Calculated properties

crystal	space group	system	theory	remark	result
MgO	Fm-3m	B on Mg's site next to Li on Mg's site, charge +1, spin 1/2, about Cs symmetry, nucleus: O with 6 Mg at 2.09 to 2.13 Å, 2.94 Å from the atom with the most spin, mean of 2 alike	r2SCAN on HSE06 geometries	HSE06, which gave the structure, may spread the hole too far; in a test radical the isotropic part was over 25% off the all-electron value	isotropic ¹⁷O hyperfine coupling a -4.20 MHz; axial ¹⁷O hyperfine coupling b (A∥ = a + 2b) -6.64 MHz
p(2×2) asymmetric-dimer phase of clean Si0.5Ge0.5(100)	-	O atom (in OH; bonded to H, and to Si and Ge of the surface) of reacted H2O2 (split into OH (on Ge and Si) and OH (on Si)), coverage 0.82 per nm²	r2SCAN on r2SCAN+rVV10 geometries	one random arrangement of the alloy; other products may be lower	Bader charge of O (ground state) -1.45 e; Bader charge of O (with the core hole, counting its charge) -0.93 e; adsorbate's gain of Bader electrons with the core hole (which overstates the charge transfer) 0.28
Q³ α-cristobalite SiO2(101) surface (4.9 SiOH nm⁻²)	-	band of the symmetric N-C stretch of CH3 bonded to N (3 modes per cell) at the reacting site after the step Ge-O-H* + Hf(NMe2)4 → Ge-O-Hf(NMe2)3* + HNMe2 (earlier: GeCl4 binds at O-H and loses Cl as HCl, then H2O replaces the grafted group's Cl with OH, releasing HCl (three times)), 1.6 nm² cell	rev-vdW-DF2	not checked against measurements; the product may have lower forms	infrared intensity (per cell, field normal to the surface) 100 km/mol
Ru(cyclo[CCHCHCHCHCH])* on Al/Ru-terminated RuAl(110)	-	-	rev-vdW-DF2	this method missed its lab check; an adsorbate's ring lies on the surface, and has nearly left its metal	formation energy (against Ru(s), CH4(g) and H2(g)) 6.08 eV
Ta substituting for Ni at the Σ9 (221)[1-10] symmetric tilt grain boundary in CsCl-type NiAl	-	1.35 solute atoms per nm²	PBEsol + Landauer transport	the same calculation in r2SCAN missed its lab check on pure metals' clean boundaries; a lower structure may exist; may not be converged	specific resistance added to the clean boundary's 0.070 fΩ m²; specific resistance 1.13 fΩ m²; mean electron reflection probability 54.6 %; Landauer conductance per area 0.4836 ×10¹⁵ S/m²
the aqueous cleavage of the Si-O bond of Si(OH)3-OPO(OH)2 (a cluster model of phosphosilicate glass) by H2F3⁻	-	3 further explicit waters, etchant at 1 mol/L, associative path	r2SCAN-D4/SMD//B3LYP-D4	this method missed its lab check	Gibbs energy barrier at 25 °C (largest rise from the reactants or any minimum reached first) 36.8 kJ/mol; log10 of the Eyring rate per bond in s⁻¹ (25 °C, 1 mol/L of etchant) 6.3
Mg3Pt	No. 185	r2SCAN structure	PBEsol + Boltzmann transport with a constant mean free path	not checked against measurements	transverse orbital magnetoresistance Δρ/ρ (averaged over three axes, with field times mean free path at 100 T nm) 10 %; transverse orbital magnetoresistance Δρ/ρ (averaged over three axes, with field times mean free path at 1000 T nm) 150 %; longitudinal orbital magnetoresistance Δρ/ρ (averaged over three axes, with field times mean free path at 100 T nm) 4.5 %; longitudinal orbital magnetoresistance Δρ/ρ (averaged over three axes, with field times mean free path at 1000 T nm) 46 %
reaction Ir(EtCp)(chd)* → Ir(cyclo[CH2CHCHCHCHCH])(EtCp)* + H* on Ir(111) precovered with 1.2 (EtCp) per nm²	-	1.61 nm² cell, chd: 1,3-cyclohexadiene	rev-vdW-DF2	-	C-H distance in the transition state (breaking bond) 1.71 Å; magnitude of the transition state's imaginary frequency (rigid slab) 437 cm-1; net Bader charge on the adsorbate in the transition state 0.42 e; zero-point correction to the forward barrier -0.06 eV
the aqueous oxidation of the Si-Sn bond of SiH2(OH)-SnH3 (a cluster model of SiGeSn) by H2O2	-	3 further explicit waters, etchant at 1 mol/L, multistep oxidation	ωB97M-V/SMD//B3LYP-D4	this method missed its lab check	log10 of the Eyring rate per bond in s⁻¹ (25 °C, 1 mol/L of etchant) -0.5; log10 of the second-order Eyring rate constant per bond in L mol⁻¹ s⁻¹ (25 °C, dilute limit) -0.5
Pd-doped Ta(110) (one substitutional Pd in the topmost layer)	-	-	BEEF-vdW on rescaled rev-vdW-DF2 geometries	the same calculation in rev-vdW-DF2 missed its lab check on pure metals	substitution energy (Pd taken from solid Pd, Ta returned to solid Ta) -1.12 eV; segregation energy (from the like site 4.6 Å deep, negative if this site is favored) -0.50 eV
cubic Y2O3	No. 206	V_O–F_O, charge 0, spin 1/2, about C1 symmetry, nucleus: Y with 5 O at 2.21 to 2.36 Å, 3.88 Å from the atom with the most spin	HSE06	hardly checked against measurements for such a metal; the orbital term is left out, and may be large; the isotropic part lacks core polarization	isotropic ⁸⁹Y hyperfine coupling a 12.0 MHz; axial ⁸⁹Y hyperfine coupling b (A∥ = a + 2b) -2.92 MHz
V_P close to the coherent In0.5Ga0.5P/GaAs(001) heterointerface, In0.5Ga0.5P strained to GaAs	-	0.7 Å into the In0.5Ga0.5P from interface 1, at a site bonded to 3 Ga + 1 In	HISS	one site in one model; not converged with the cell's size; the same calculation in HSE06 missed its lab check	effective correlation energy U (charge 0) 0.04 eV; effective correlation energy U (charge -1) 0.59 eV
Br-terminated Ge(111) (one Br per surface Ge atom)	-	etch step Br2(g) → Br (on a further Br) + Br (on the site's neighbour Br and a further Br), with none of the surface's bonds parted (the first reaction of Br2 near the Ge-Ge back bond of (*Ge)3GeBr), 1.25 nm² cell	HSE06-D3(BJ)//r2SCAN+rVV10	its k-points omit Γ, so the gap may be too wide	calculated gap of the thin slab with its surface states (before the step) 1.68 eV; highest occupied level of the slab (before the step, relative to vacuum) -6.07 eV; lowest unoccupied level of the slab (before the step, relative to vacuum) -4.39 eV; calculated gap of the thin slab with its surface states (at the transition state) 1.10 eV; calculated gap of the thin slab with its surface states (with the products adsorbed) 1.50 eV
a Ge dangling bond (backed by three Ge) near the interface of GeO2 on Ge(111)	-	0.9 Å into the Ge from interface 2, total charge 0, reaction: Ge• + H2 → Ge-H + H	r2SCAN	one path at one site in one model; the released atom ends up bonded, not free; not checked against measurements	forward barrier 1.39 eV; reverse barrier 0.77 eV; reaction energy (final less initial state) 0.61 eV
substitutional N on the O site in amorphous Ga-Zn-O (Ga:Zn = 5:1)	-	at an O site originally bonded to Ga at 1.84 Å, Ga at 1.88 Å, Ga at 1.90 Å	r2SCAN	a learned potential made the glass; not checked against measurements, and a related check on crystals missed; a single hole may be bound too weakly; one site in one model	transition level below conduction band (+1/0) 1.81 eV; transition level below conduction band (0/-1) 1.07 eV; transition level above valence band (+1/0) 0.42 eV; transition level above valence band (0/-1) 1.16 eV
bare Cu(100) surface	-	N atom (bonded to 3 H, and to Cu of the surface) of intact adsorbed NH3, coverage 0.99 per nm²	PBEsol ΔSCF on r2SCAN+rVV10 geometries	-	core-level N 1s binding energy (from the Fermi level, calibrated to one measured line) 400.11 eV
Al2O3 on Al0.25Ga0.75N(0001)	-	N atom (bonded to 2 Al at 1.87 to 1.89 Å and 2 Ga at 1.95 to 1.99 Å; 3.3 Å from the defect's centre; 4.1 Å into the Al0.25Ga0.75N from the interface at the Ga face (0001) of Al0.25Ga0.75N) at an N vacancy (charge -1; 4.0 Å into the Al0.25Ga0.75N from the interface at the Ga face (0001) of Al0.25Ga0.75N) in a stack	HSE06 ΔSCF	atoms' shifts narrowly missed their lab check; one small model of the interface; the glass has partly ordered	core-level N 1s binding-energy shift (relative to the mean line inside the Al0.25Ga0.75N without the defect) -0.87 eV
ZnO	-	As_O, net spin 0 μB at charge +3 and 1 μB at charge +2	HSE06	it has rearranged away from the named sites; the same atoms are lower as another defect; a lower electronic state was found; one charge is never the lowest (negative U); such values missed their lab check	relaxation energy (charge +3, from the geometry of charge +2) 1.82 eV
anatase TiO2	I41/amd	vanadium (V, which isn't a vacancy) on Ti's site, charge -1, spin 1, about C2v symmetry, nucleus: V with 6 O at 1.93 to 2.07 Å, part of the defect and with the most spin	PBEsol on HSE06 geometries	transition-metal guests' couplings missed their lab check; the orbital term is left out, and may be large	isotropic ⁵¹V hyperfine coupling a -93.8 MHz; axial ⁵¹V hyperfine coupling b (A∥ = a + 2b) 39.9 MHz
cassiterite (SnO2)	-	Ir_Sn, charge +1, spin 1, about D2h symmetry, nucleus: Sn with 6 O at 2.05 to 2.15 Å, 3.73 Å from the atom with the most spin, mean of 4 alike	r2SCAN on HSE06 geometries	-	net spin on the atom (in its Voronoi cell) 0.002 electrons
[Ru(C2H3O2)(OH)(H2O)4] species in an aqueous medium	-	octahedral, singlet, ligand bound by 1 carboxyl O; ligand, in any protonation state: acetate	B3LYP-D4/C-PCM with no outer waters	-	bond length from Ru to the ligand's carboxyl O 2.091 Å; bond length from Ru to hydroxide 2.078 Å; shortest bond length from Ru to water 2.152 Å; longest bond length from Ru to water 2.207 Å
first transition state of the Si-N bond-breaking wet-etch reaction of SiF3-NHSiH3 (SiN_x cluster model) with aqueous HF2⁻	-	6 further explicit waters, etchant at 1 mol/L, associative path; at this point: Si-O forms	ωB97M-V/SMD//B3LYP-D4	the vibrations don't confirm a saddle	Si-N Wiberg bond order (bond to the leaving group) 0.87; intrinsic atomic orbital charge on the central Si 2.06 e; intrinsic atomic orbital charge on the leaving N -1.20 e
sixfold-coordinated site on GaF3(01-12)	-	ligand transfer F* + SiHCl(CH3)2 → Cl* + SiHF(CH3)2, which hands Cl to a top Ga atom (originally bonded to 6 F), 2.01 nm² cell	RPBE//r2SCAN+rVV10	not checked against measurements	energy of the most strongly bound state found (relative to the separated reactants) -0.82 eV; reaction energy (from the most strongly bound state found to the separated products) 0.36 eV
P-doped ZnSe (F-43m, 6.9×10²⁰ cm⁻³, 3.12% of Se sites substituted)	-	periodic array of neutral dopants, at the undoped r2SCAN lattice, no spin-orbit coupling	LAK on r2SCAN geometries	not checked against measurements	Fermi level below the valence band edge (undoped host with as many holes in jellium) 0.140 eV
zinc-blende ZnS	F-43m	Ag on Zn's site next to Cl on S's site, in its lowest form at each charge	HSE06	not checked against measurements	relaxation volume (charge +1, Fermi level at the valence band top) 14.2 Å³; relaxation volume (charge +1, Fermi level at the conduction band bottom) 24.3 Å³; slope of the formation energy with tensile biaxial strain in the (001) plane (charge +1, Fermi level at the valence band top, minimum over orientations) -90 meV/%; slope of the formation energy with tensile biaxial strain in the (001) plane (charge +1, Fermi level at the valence band top, maximum over orientations) -37 meV/%; slope of the formation energy with tensile strain under uniaxial stress along [110] (charge +1, Fermi level at the valence band top, minimum over orientations) -61 meV/%; slope of the formation energy with tensile strain under uniaxial stress along [110] (charge +1, Fermi level at the valence band top, maximum over orientations) -4 meV/%
am-In2O3	-	defect-free	HSE06 ΔSCF on r2SCAN geometries	such values missed their lab check; a learned potential made the glass	change in the mean binding-energy difference O 1s less In 3d (relative to crystalline In2O3, mean over 7 quenched samples) -0.13 eV; change in the mean binding-energy difference O 1s less In 3d (relative to crystalline In2O3, lowest of 7 quenched samples) -0.18 eV; change in the mean binding-energy difference O 1s less In 3d (relative to crystalline In2O3, highest of 7 quenched samples) -0.09 eV; scatter (1σ) of the change in the mean binding-energy difference O 1s less In 3d (over 7 quenched samples) 0.03 eV
the aqueous oxidation of the Ga-N bond of GaCl2(H2O)-NH2 (a cluster model of GaN) by Br2	-	3 further explicit waters, etchant at 1 mol/L, multistep oxidation	r2SCAN-D4/SMD//B3LYP-D4	this method missed its lab check; the vibrations don't confirm a saddle; includes the metal's uptake of water; the metal may hold too few waters	Gibbs energy of the second transition state relative to the separated reactants (Br-Br breaks, 25 °C) 56.9 kJ/mol; Gibbs energy of the fourth transition state relative to the separated reactants (Ga-N breaks, 25 °C) 45.2 kJ/mol
H interstitial near the interface between h-BN and monolayer WSe2	-	0.5 Å into the monolayer WSe2 from interface 2, bonded to 1 N at charge +1, bonded to 1 B at charge -1	HSE06+D3(BJ)	one site in one model	net spin moment (charge state +1) 0.00 μB; length of the H atom's shortest bond, to N (charge state +1) 1.062 Å; intrinsic atomic orbital (IAO) charge of the H atom (charge state +1) 0.32 e
Rh(111)-supported Ti4 cluster	-	lowest flat-lying form	PBEsol	-	shortest Ti-Ti distance within the cluster 3.25 Å; shortest distance to a surface Rh atom 2.18 Å; net Bader charge on the cluster 4.11 e; net Hirshfeld spin moment on the cluster 0.0 μB; adhesion energy against the free cluster frozen in this shape (positive if bound) 23.10 eV
AlN	-	N_i–Ga_Al, charge +2, spin 1/2, about C1 symmetry, nucleus: Al with 4 N at 1.83 to 2.00 Å, 2.48 Å from the atom with the most spin	PBEsol on HSE06 geometries	the isotropic part lacks core polarization	isotropic ²⁷Al hyperfine coupling a 30.9 MHz; axial ²⁷Al hyperfine coupling b (A∥ = a + 2b) 5.31 MHz
gaseous tmeda	-	name: tetramethylethylenediamine	binary-encounter-Bethe (BEB) theory on G0W0 levels//ωB97X-D3(BJ)	not checked against measurements	total electron-impact ionization cross section at 70 eV 23.0 Å²; total electron-impact ionization cross section at 100 eV 22.4 Å²; total electron-impact ionization cross section at 200 eV 17.7 Å²; total electron-impact ionization cross section at 500 eV 10.4 Å²; total electron-impact ionization cross section at 1000 eV 6.27 Å²
Al(CH3)2Cl* → Al(CH3)2* + Cl* step on Al-terminated Al3Ta(110) at a CH3O precoverage of 8.6 nm⁻²	-	1.4 nm² cell	harmonic transition-state theory on optB88-vdW//rev-vdW-DF2	the same calculation in rev-vdW-DF2 missed its lab check on clean surfaces' barriers; the layer has a lower arrangement that the search missed; the saddle has no imaginary mode on a rigid slab; the surface itself rearranges; the layer rearranges into a higher form than its reference, and a lower one may exist; may be too fast, as any rise to the separated fragments isn't counted	log10 of the reaction probability per collision from the gas (300 °C, if the layer doesn't block it) -20.4